Within DFT (r2SCAN), a Ga atom (bonded to 5 O; 2.58 Å from the defect) at an O vacancy (charge 0; the missing O was bonded to 2 In and 2 Ga; nearest metals Ga at 1.7 Å, In at 1.9 Å, Ga at 2.6 Å, In at 2.7 Å and Ga at 3.6 Å) in non-crystalline In–Ga–Zn oxide with [In]:[Ga]:[Zn] = 2:3:1 (remark: such values missed their lab check; a learned potential made the glass) is found to have a quadrupole coupling C_Q of ⁷¹Ga of 24.1 MHz and a field-gradient asymmetry η of 0.45.

polar orthorhombic (Pca21) HfO2 with Y on 6.25% of the cation sites and Mo on 3.12% of the cation sites (stress-free, one quasi-random Hf29Y2MoO64 cell, lowest unconstrained path found for polarization reversal in 32 formula units) was studied in HSE06 on r2SCAN+rVV10 geometries (remark: not checked against measurements), where its switching barrier equals 38.9 meV per formula unit.

The band of the symmetric B-Cl stretch of Cl bonded to B (mixed with the skeletal bend at B bonded to two Cl and O; motion of the slab's own bonds; one mode per cell) at the reacting site after the step O-H* + BCl3 → O-BCl2* + HCl on Q³ α-cristobalite SiO2(101) surface (4.9 SiOH nm⁻²) (A_cell = 1.6 nm²) was studied in r2SCAN+rVV10 (remark: the product may have lower forms; less sure, as it couples to atoms that were held), where its share of the named motion in the band equals 55 %.

Within PBEsol on r2SCAN geometries, an extra Pd atom in amorphous InGaZnO4 (charge +2, Fermi level at mid-gap, mean over cells' lowest sites) (remark: not checked against measurements; a learned potential made the glass) is found to have a solution energy (against bulk Pd) of -0.19 eV and a solution energy (against a free Pd atom) of -4.63 eV.

Within BEEF-vdW on rescaled rev-vdW-DF2 geometries, atomic oxygen incorporated interstitially just below the Sc-terminated (010) facet of ScSi (with c < a < b, 1.7 oxygen atoms per square nanometre, lowest-energy site from 2.15 to 4.3 Å beneath the surface) (remark: the same calculation in rev-vdW-DF2 missed its lab check on pure metals; run without spin, though it may be magnetic) is found to have an absorption energy (O taken from gaseous H2O minus H2, negative if exothermic) of -1.09 eV and an energy relative to O on the surface of 0.32 eV.

CHC(O)CO(ads) → CHCO(ads) + CO(ads) on Ir(100) was studied in harmonic transition-state theory on rev-vdW-DF2 (remark: this method missed its lab check on barriers), where its log10 of the forward rate constant in s⁻¹ (200 °C) equals 12.5, its log10 of the forward rate constant in s⁻¹ (300 °C) equals 12.6, its log10 of the forward rate constant in s⁻¹ (400 °C) equals 12.7 and its log10 of the backward rate constant in s⁻¹ (300 °C, per site at unit coverages) equals -1.3.

Within HSE06 on r2SCAN geometries, Al-site Cd at the 30° P-core Shockley partial in AlP [F-43m] (Burgers vector 1/6⟨112⟩, line along ⟨110⟩, glide plane (111), core structure: glide set, with its core atoms paired along the line, one defect per 15.5 Å of line) (remark: the same calculation in r2SCAN missed its lab check in Si; includes the potential of a charged line, which depends on the cell) is found to have a binding energy to the dislocation (positive if they attract, Fermi level 1.08 eV above the valence band) of 0.64 eV and a binding energy to the dislocation (positive if they attract, Fermi level 1.72 eV above the valence band) of 0.64 eV.

A surface Zr atom (bonded to 6 O, and to F of the adsorbate; 1.6 Å below the adsorbate-free surface's top heavy atom; one of 2 alike) beside intact adsorbed HfF4 on hydroxylated monoclinic ZrO2(-111) surface (4.5 bridging OH/nm²) (coverage 0.75 × 10¹⁴ cm⁻²) was studied in PBEsol ΔSCF on r2SCAN+rVV10 geometries (remark: its lab check passed, but had no case like this; a bond of the surface opens; less sure for a transition metal in a compound), where its core-level Zr 3d5/2 binding-energy shift (relative to the substrate's own line) equals 0.10 eV.

Within r2SCAN on HSE06 geometries, a N-on-B antisite next to an Al substitutional on B (NB–AlB) in hexagonal BN (at the measured lattice, charge +1, spin 1/2, about C1 symmetry, nucleus: N with 1 N at 1.34 Å, 1 B at 1.46 Å and 1 Al at 1.80 Å, 1.34 Å from the atom with the most spin) is found to have a quadrupole coupling eQVzz/h of ¹⁴N of 5.47 MHz and a net spin on the atom (in its Voronoi cell) of 0.142 electrons.

crystalline InGaZnO4 (R3m) containing 4.9×10²⁰ cm⁻³ of substitutional Ti on 4% of the Zn positions (crystalline, Ga and Zn in distinct layers, ordered neutral dopants, lattice constants fixed at pristine r2SCAN values, SOC neglected) was studied in TASK on r2SCAN geometries (remark: the same calculation in HSE06 missed its lab check), where its Fermi level above the valence band edge equals 3.676 eV, its rise of the absorption edge equals 1.014 eV, its optical effective mass of the electrons equals 0.434 m_e and its unscreened plasma energy equals 1.77 eV.

Within ωB97X-D3(BJ), the vapor-phase ligand metathesis of TiH3F with SiH4 giving TiH4 and SiH3F is found to have a reaction entropy at 298 K and 1 bar of 0.4 J/(mol K) and a zero-point contribution to the reaction enthalpy of -3.6 kJ/mol.

the surface reaction MoOCl4_ads → MoOCl3_ads + Cl_ads on Mo(321) with 7.2 × 10¹⁴ cm⁻² of preadsorbed CO (lateral cell area: 1.11 nm²) was studied in optB88-vdW//rev-vdW-DF2 (remark: the same calculation in rev-vdW-DF2 missed its lab check on clean surfaces' barriers; the layer rearranges into a higher form than its reference, and a lower one may exist), where its energy of the transition state less that on the clean surface, both relative to the gas equals 2.46 eV.

NaCl-type BaO with 1 Ca substituted for Ba per 16 formula units (equilibrium R3m lattice, pseudocubic axes a, b, c from shortest to longest) was studied in DFT-LDA (remark: not checked against measurements), where its lattice constant a equals 5.403 Å, its lattice constant b equals 5.403 Å, its lattice constant c equals 5.403 Å and its volume per formula unit equals 39.44 Å³.

Within r2SCAN+rVV10 with HSE06 band edges, a Sr substitutional on Mo (SrMo) in α-MoTe2 (using elemental reference phases for the atomic chemical potentials) (remark: not checked against measurements) is found to have a formation energy with Fermi level in mid gap of 1.62 eV and a most stable charge with Fermi level in mid gap of -1 e.

An O atom (bonded to 4 In; 3.28 Å from the defect) at an O vacancy (charge +2; the missing O was bonded to 1 In and 2 Zn; nearest metals In at 2.2 Å, Zn at 2.3 Å, Zn at 2.5 Å, In at 3.2 Å and In at 3.7 Å) in amorphous indium zinc oxide with an atomic In:Zn ratio of 5:1 was studied in HSE06 on r2SCAN geometries (remark: such values missed their lab check; a learned potential made the glass), where its quadrupole coupling C_Q of ¹⁷O equals 3.35 MHz.

Within one-shot HSE06 on r2SCAN+rVV10 orbitals and geometries, an isolated slab with 5 metal-atom layers built from bulk non-polar Pbcn HfO2 in the (111) orientation (indices based on a 4.9 × 5.7 × 5.2 Å unit cell, -3% in-plane biaxial strain, no adsorbates) (remark: not checked against measurements; it may have no barrier to the lower form; only metastable; the k-mesh can miss a band edge) is found to have an ionisation energy (face with the higher vacuum level) of 8.07 eV, an ionisation energy (face with the lower vacuum level) of 7.33 eV, an electron affinity (face with the higher vacuum level) of 2.72 eV, an electron affinity (face with the lower vacuum level) of 1.98 eV and a calculated band gap (counting any surface states) of 5.35 eV.